First-principles data

[PBE0-D3(BJ)/SMD//B3LYP-D4] aqueous oxidation of the Ge-H bond of GeH2(GeH3)-H (a cluster model of germanium) by peracetic acid with HF, one-step oxidation mechanism, with 3 additional explicit waters, etchant as a preformed complex at 1 M (remark: this method missed its lab check; the change with temperature is unreliable; B3LYP-D4 and ωB97M-V disagree, so the saddle may be misplaced; ωB97M-V's barriers for Ge and SiGe are far above those from measured etch rates): log10 k (Eyring, per bond, k in s⁻¹, 80 °C, 1 M preassociated etchant) = -3.3
[PBE0-D3(BJ)/SMD//B3LYP-D4] the aqueous cleavage of the Si-O bond of Si(OH)2F-OSi(OH)3 (a cluster model of SiO2) by acid hydrolysis with H3O⁺, no further explicit waters, etchant at 1 mol/L, associative path (remark: this method missed its lab check; the change with temperature is unreliable; with so few waters the barrier may be far off): per-bond log10 TST rate (rate in s⁻¹) for 1 M etchant at T = 80 °C = -2.5, per-bond log10 TST rate (rate in s⁻¹) for 1 M etchant at T = 160 °C = 0.2
[ωB97M-V/SMD//B3LYP-D4] Ge-Ge bond oxidation of GeH₂(GeH₃)-GeH₃ (germanium cluster model) by H₂O₂ with HF in aqueous solution, one-step oxidation mechanism, with 3 additional explicit waters, etchant as a preformed complex at 1 M (remark: this method missed its lab check; B3LYP-D4 and ωB97M-V disagree, so the saddle may be misplaced; probably too high, as this functional overestimates saddles with a long O-O bond; ωB97M-V's barriers for Ge and SiGe are far above those from measured etch rates): log10 k (Eyring, per bond, k in s⁻¹, 25 °C, 1 M preassociated etchant) = -16.2
[PBE0-D3(BJ)/SMD//B3LYP-D4] aqueous SiH(SiH₃)(OH)-H + OH⁻ reaction (Si-H cleavage, Si cluster model), with 3 extra explicit water molecules and 1 M etchant, via an associative route (remark: this method missed its lab check; the change with temperature is unreliable): per-bond log10 TST rate (rate in s⁻¹) for 1 M etchant at T = 80 °C = 4.7